Simulation summary

La4AsN3 in Pm-3m / PBEsol+D3(BJ) (remark: doubtful: it includes the strain energy of another functional's geometry) / E_mix (ref. LaN and LaAs, both Fm-3m): 341.1 meV/atom
rock-salt ScAs in Fm-3m, (001) surface, 8.1 Å film / r²SCAN / surface energy σ: 0.75 J/m^2
Pt2CoHf in P4/mmm / PET-OMat-S (machine-learned potential) / C44: 136.1 GPa / Hill-averaged Poisson ratio: 0.281
(11-20) HfCaO3 surface in R-3, 8.3 Å thick film / SevenNet-0 (machine-learned potential) / surface energy σ: 1.14 J/m^2
AgYBaTe3 in Cmcm, Cs-for-Ba substitution, 1-in-6 replacement / r²SCAN / substitution energy: 2.38 eV
ScAu2AgGa2 in P-3m1, (11-20) surface, 6.7 Å film / LDA (remark: doubtful: it includes the strain energy of another functional's geometry) / surface energy σ: 1.42 J/m^2
BiSrCsBr6 in P312, neutral missing Br atom, 27-atom supercell, elemental reference states / MACE-MPA-0 (machine-learned potential) / formation energy: 2.31 eV
Ni3V in Pmmn / HSE12 / near-Fermi-level density of states (DOS, window half-width ≈ 0.2 eV): 0.400 states/eV per atom
Al2ScLa in P4/mmm / HSE / E_form: -0.46 eV per atom
Cd6STe5 in P3m1, Ag substituting for Cd (site 4 of 6), 1 in 18 / BEEF-vdW (remark: doubtful: the moment doesn't fit the electron count, so bands are partly filled on this k-mesh) / computed maximum bandgap in the neighbourhood of the Fermi energy: 0.210 eV / computed ε(lowest unoccupied) − ε(highest occupied): 0.000 eV
VNbTa3 in C2/m / PET-OMat-S (machine-learned potential) / bulk modulus K: 176 GPa
BaAuAl2Ge in I4mm / r2SCAN+SOC / near-Fermi-level density of states (DOS, window half-width ≈ 0.4 eV): 0.294 states/eV per atom
Ga2Ni3Mn in P-3m1 / HSE / net magnetic moment μ: 0.96 μB per atom
NiCu3V4 in Fmm2 / N12 (remark: doubtful: it includes the strain energy of another functional's geometry) / E_form: 0.11 eV per atom
ZnCu6Ni in P4/mmm, neutral missing Zn atom, 32-site supercell / r²SCAN / average outward relaxation of the first-neighbor shell around the defect: -0.039 Å / maximum displacement of a host atom from its unrelaxed position: 0.055 Å
(11-20) AlRbSbH surface in R3m, 4.4 Å thick film / LDA (remark: doubtful: it includes the strain energy of another functional's geometry) / surface energy σ: 0.43 J/m^2
RuB in P-6m2, Cd substituting for Ru, 1 in 18 / MACE-MPA-0 (machine-learned potential) / substitution energy: 3.22 eV
GaInScN3 in C2/m, Cd-for-Ga substitution (site 1 of 2), 1-in-4 replacement / WC / computed maximum bandgap in the neighbourhood of the Fermi energy: 1.088 eV / computed ε(lowest unoccupied) − ε(highest occupied): 0.000 eV
Ni9TiSb2 in P4/mmm, neutral Sb on the Ti site, 48-site supercell / HSE / near-Fermi-level density of states (DOS, window half-width ≈ 0.4 eV): 0.439 states/eV per atom
Ga2Pt9Nb in P4/mmm, Cd-for-Ga substitution, 1-in-4 replacement / r2SCAN+SOC (remark: doubtful: it includes the strain energy of another functional's geometry) / substitution energy: 0.69 eV
CdHg2Zn5S8 in P3m1, Se substituting for S (site 5 of 8), 1 in 24 / RS-DDH+SOC / computed maximum bandgap in the neighbourhood of the Fermi energy: 1.547 eV / computed ε(lowest unoccupied) − ε(highest occupied): 1.547 eV
cubic antiperovskite Sr3NBi, Si-for-N substitution, 1-in-7 replacement / HSE (remark: doubtful) / total spin magnetic moment of the cell: 0.500 μ_B / highest spin magnetic moment among all atomic sites: 0.230 μ_B
Al4RhMg2Ge2 in C2/m, Sn-for-Al substitution, 1-in-16 replacement / HSE (remark: doubtful: it includes the strain energy of another functional's geometry) / substitution energy: 1.37 eV
PtNiCu2Al6 in P3m1 / r²SCAN / lattice parameter along the a axis: 4.142 Å / c-axis lattice parameter: 9.903 Å
VTi2Si3 in Amm2 / r²SCAN / lattice parameter along the a axis: 3.562 Å / b-axis length: 3.742 Å / c-axis lattice parameter: 12.47 Å / density: 4.613 g/cc / average nearest-neighbor distance: 2.588 Å / smallest interatomic separation: 2.584 Å
(100) Ir2Mg2Sr surface in I4/mmm, 13.1 Å thick film / r²SCAN / surface energy σ: 1.29 J/m^2
PtK2Br4 in P4/mmm, Te-for-Br substitution, 1-in-16 replacement / HSE / computed maximum bandgap in the neighbourhood of the Fermi energy: 1.157 eV / computed ε(lowest unoccupied) − ε(highest occupied): 1.157 eV / total spin magnetic moment of the cell: 1 μ_B
PdLa2O2 in I4/mmm, Sr-for-La substitution, 1-in-10 replacement / GGA-PBEsol / lattice parameter along the a axis: 4.008 Å / c-axis lattice parameter: 13.14 Å / mean distance between the dopant and its 4 nearest neighbours: 2.417 Å / ΔV/V (per-atom volumes): 6.220 %
ZnCd5S5Te in Cm, neutral interstitial H, 36-atom supercell, elemental reference states / PET-OMat-S (machine-learned potential) / formation energy: 1.04 eV
(11-20) Ga2NiRh3 surface in P-3m1, 8.4 Å thick film / HSE / E_vac − EF: 4.59 eV
GaZn3Sr in I4mm, neutral interstitial O, 25-site supercell / HSE / near-Fermi-level density of states (DOS, window half-width ≈ 0.4 eV): 0.294 states/eV per atom
Mg2BaSb2 in I4/mmm, Ca-for-Mg substitution, 1-in-18 replacement / HSE12 / computed maximum bandgap in the neighbourhood of the Fermi energy: 1.057 eV / computed ε(lowest unoccupied) − ε(highest occupied): 1.057 eV